When Hf on Si's site at the triple Shockley stacking fault (5,3) on (0001) in SiC in P63mc (4H polytype, Zhdanov numbers counted towards the Si face, charge 0, relative to its cubic site in the bulk) is calculated with r2SCAN (VASP) (remark: not checked against measurements), the site energy at 0.9 Å from the fault center toward the anion face (cubic stacking) is 0.195 eV, the site energy at 1.6 Å from the fault center toward the cation face (hexagonal stacking) is 0.225 eV, the site energy at 3.5 Å from the fault center toward the anion face (cubic stacking) is 0.204 eV, the site energy ΔE in a cubic stacking environment, 4.1 Å from the centre of the planar defect towards the cation-terminated face is 0.012 eV and the site energy at 14.2 Å from the fault center toward the cation face (hexagonal stacking) is 0.230 eV.
We ran PBEsol on rescaled r2SCAN geometries (VASP) on substitutional As on the Si site at the (111) extrinsic stacking fault in silicon (Si) in Fd3̄m (defect charge 0, associated carrier present (high-doping regime), vs. its site in the bulk) (remark: not checked against measurements) and found that its segregation energy in a cubic-stacked layer 1.2 Å from the fault centre is 0.010 eV, its segregation energy in a hexagonally stacked layer 2.0 Å from the fault centre is -0.005 eV and its segregation energy in a cubic-stacked layer 5.1 Å from the fault centre is -0.008 eV.
We ran HSE06 on r2SCAN geometries (VASP) on B substituting for Ge at an intrinsic stacking fault (ISF) on (111) in germanium (Ge) in Fd3̄m (q = -1, with respect to the same defect in the bulk) (remark: not checked against measurements) and found that its segregation energy in a hexagonally stacked layer 0.4 Å from the fault centre is 0.074 eV, its segregation energy in a hexagonally stacked layer 2.9 Å from the fault centre is 0.065 eV and its segregation energy in a cubic-stacked layer 3.7 Å from the fault centre is 0.014 eV.
When Si substituting for Ga at the (111) coherent twin boundary in gallium arsenide (GaAs) in F4̄3m (rotation twin, charge state +1, relative to the same bulk site on the lower-energy side of the polar boundary) is calculated with HSE06 on r2SCAN geometries (VASP) (remark: not checked against measurements; uncertain by about 0.005 eV from the potential step across the fault), the site energy at 1.2 Å from the fault center toward the anion face (hexagonal stacking) is 0.006 eV and the site energy ΔE in a cubic stacking environment, 2.0 Å from the centre of the planar defect towards the cation-terminated face is -0.016 eV.